Computed values

| compound | case | method | remark | valence band maximum below the vacuum level [eV] |
|---|---|---|---|---|
| ordered SnS0.25Se1.75 | ultrathin sheet | HSE06 | doubtful | 6.60 |